Calculated properties

[r²SCAN] Y2Ga2GeSi (Amm2): Y 4d contribution to N(E_F) in states per eV per Y atom = 0.34, Ga 4s contribution to N(E_F) in states per eV per Ga atom = 0.059, Ga 4p contribution to N(E_F) in states per eV per Ga atom = 0.10, Ge 4s contribution to N(E_F) in states per eV per Ge atom = 0.021, Ge 4p contribution to N(E_F) in states per eV per Ge atom = 0.33, Si 3p contribution to N(E_F) in states per eV per Si atom = 0.30
[r²SCAN] Mg4In7Al (P-3m1): Drude plasma energy ħΩ_p = 7.33 eV, root-mean-square Fermi velocity = 10.7 ×10⁵ m/s, ρ_0 × λ = 11.0 ×10⁻¹⁶ Ω m², lowest Drude plasma frequency = 5.34 eV, maximum plasma frequency = 8.14 eV, resistivity scaling figure of merit ρλ for the best axis = 9.29 ×10⁻¹⁶ Ω m²
[r2SCAN+rVV10] K3Nd(C2O4)3·3H2O (P-1): incompressibility = 31 GPa
[r²SCAN] Sc3Rh2Ga4 (C2/m): 3d orbital population per Sc atom (occupied states) = 1.8, mean energy of the filled scandium 3d states measured from the Fermi level = -2.11 eV, 4d orbital population per Rh atom (occupied states) = 8.3, mean energy of the filled rhodium 4d states measured from the Fermi level = -2.59 eV, 4s orbital population per Ga atom (occupied states) = 1.1, mean energy of the filled gallium 4s states measured from the Fermi level = -6.74 eV